Calculated properties

Sn2PtS3Se3 in P3m1, Ge_Sn defect (site 2 of 2), substituted fraction x = 1/8 by HSE06+D3(BJ) -> ΔE_sub 0.85 eV
Sc7AlN8 in P2/m, C_N defect (site 3 of 4), substituted fraction x = 1/16 by r²SCAN+rVV10 -> ΔE_sub 4.33 eV
IrIn8O8 in I4/mmm, Cd_In defect (site 2 of 2), substituted fraction x = 1/16 by PBEsol (remark: doubtful) -> ΔE_sub 1.56 eV
CdAl2Te4 in P-42m, Ge substituting for Al, 1 in 8 by LDA (remark: doubtful: it includes the strain energy of another functional's geometry) -> ΔE_sub 1.68 eV
Ni3ZnO7 in R-3, S substituting for O (next to 3 Ni), 1 in 28 by optB88-vdW (remark: doubtful: it includes the strain energy of another functional's geometry) -> ΔE_sub 1.13 eV
CsZn4As3 in P4/mmm, Rb_Cs defect, substituted fraction x = 1/4 by r²SCAN+SOC (remark: doubtful: it includes the strain energy of another functional's geometry) -> ΔE_sub 0.13 eV
Cu2ZnGeTe4 in I-4, Ga_Ge defect, substituted fraction x = 1/5 by PBEsol -> ΔE_sub -0.71 eV
Y2Zn4GaAl3 in P-4m2, Sn_Ga defect, substituted fraction x = 1/4 by BLYP (remark: doubtful: it includes the strain energy of another functional's geometry) -> ΔE_sub 0.76 eV